First-principles data

- amorphous In-Zn oxide (In:Zn = 2:1), O atom (bonded to 3 In; to 3 In and 1 Zn without the defect; 3.40 Å from the defect) at interstitial H (charge +1; as a hydroxyl; nearest metals In at 2.6 Å, Zn at 2.6 Å, In at 2.7 Å, In at 2.7 Å and In at 3.0 Å): LAK on r2SCAN geometries (remark: such values missed their lab check; a learned potential made the glass; includes a lasting rearrangement of the glass) ¹⁷O quadrupolar coupling constant C_Q 2.86 MHz
- solid MoSn(tBu)2(C5H5)(Me)(CO)3, molecular crystal, space group C2/c, 4 formula units per primitive cell: r2SCAN+rVV10//rev-vdW-DF2 (remark: the same calculation in rev-vdW-DF2 missed its lab check on differences between like compounds) electronic sublimation energy (no vibrational corrections) 129.9 kJ/mol, ΔH_sub(298 K) estimated as ΔE_static − 2RT 124.9 kJ/mol
- 2H-AlN, Ag atom occupying an Al lattice site (AgAl), net spin 3 μB at charge +1 and 2 μB at charge 0: HSE06 mass-weighted structural difference ΔQ = (Σ m_i ΔR_i²)^½ between charge states +1 and 0 1.07 amu^½ Å, maximum displacement of any atom between the q = +1 and q = 0 geometries 0.07 Å
- hydroxylated alpha-phase Al2O3 (0001) with 15.3 × 10¹⁴ bridging OH groups per cm², C atom (in a molecule with no bond to the surface; bonded to 3 H and N; one of 4 alike) of intact adsorbed Hf(NEtMe)4, coverage 0.73 per nm²: PBEsol ΔSCF on r2SCAN+rVV10 geometries (remark: not checked against measurements) C 1s core-level shift (CLS) vs. C bonded to 3 H and N in gas-phase TEMAH, averaged over 4 such atoms -0.82 eV
- SiH3 adsorbed on Si-terminated tetragonal WSi2(112) precovered with 14.5 O per nm², 1.24 nm² cell: optB88-vdW//rev-vdW-DF2 (remark: the same calculation in rev-vdW-DF2 missed its lab check on clean surfaces; the surface itself rearranges; an adsorbed state may be short-lived; the layer has a lower arrangement that the search missed; may include a further rebuilding of the surface) change in adsorption energy relative to the clean surface (positive = weaker binding) 0.92 eV
- a-GaZnO (Ga:Zn = 1:1), O atom (bonded to 1 Ga and 3 Zn; 3.73 Å from the defect) at interstitial H (charge -1; as a hydroxyl; nearest metals Zn at 2.2 Å, Zn at 2.5 Å, Ga at 2.7 Å, Ga at 2.8 Å and Ga at 3.0 Å): LAK on r2SCAN geometries (remark: such values missed their lab check; a learned potential made the glass; metals trap two of the electrons; the sign means little, as η is near 1) ¹⁷O quadrupolar coupling constant C_Q 1.98 MHz
- Si nitride Si-N bond cleavage by H2PO4⁻ (Si(NH2)F2-NHSiH3 cluster, aqueous phase), 3 further explicit waters, etchant at 1 mol/L, associative path: ωB97M-V/SMD//B3LYP-D4 (remark: this method missed its lab check; probably overstates the barrier, as another protonated group would leave first; ωB97M-V's Si-N barriers are far below those from measured etch rates) gas-phase ΔE_el part of the activation Gibbs energy at 25 °C 37.3 kJ/mol, solvation part of ΔG_act (continuum model, T = 25 °C) -3.9 kJ/mol, ZPE contribution to ΔG‡ at 25 °C -1.9 kJ/mol, thermal enthalpy correction to ΔG‡ (excluding ZPE) at 25 °C -1.5 kJ/mol, entropic component of the activation free energy (−TΔS, 25 °C) 3.3 kJ/mol
- Si3H8* → SiH3SiHSiH3* + H* on the Ni-terminated (100) surface of δ-Ni2Si (b < a < c setting) with 5.7 CO/nm² preadsorbed, 1.05 nm² cell: rev-vdW-DF2 (remark: not checked against measurements; the layer rearranges into a higher form than its reference, and a lower one may exist; it may split as it lands; an adsorbate has partly split) energy of reaction with all species adsorbed separately -0.54 eV
- Aurivillius-phase SrBi2Ta2O9 (space group Cmc21, #36), Au atom occupying a Bi lattice site (AuBi): HSE06 most positive stable charge state 4 e, lowest stable charge state -2 e
- bare molybdenum (110) substrate, band of the antisymmetric Si-C stretch of CH3 bonded to Mo and Si (one mode per cell) at the reacting site before the step Cl* + SiMe3* → SiMe3Cl (earlier: SiMe3Cl dissociates at its bond to Cl), 1.1 nm² cell: r2SCAN+rVV10 (remark: such values missed their lab check in r2SCAN+rVV10) wave number (harmonic) 647 1/cm
- Ga on Si's site near the interface of SiO2 on the polar faces of GaN, 3.8 Å into the amorphous SiO2 from interface 2, the N face, (000-1), of GaN against SiO2, at a site bonded to 4 O, Fermi level at the VBM of GaN, against α-Ga and Si: r2SCAN (remark: one site in one model; not checked against measurements) formation energy, charge state -1 5.31 eV
- wurtzite GaN with 8.33% Mg and 8.33% Ge on the cation sublattice, stress-free, one quasi-random Ga40Mg4Ge4N48 cell, lowest unconstrained path found for polarization reversal in 48 formula units: HSE06 on r2SCAN+rVV10 geometries calculated band-gap energy (at the transition state) 2.80 eV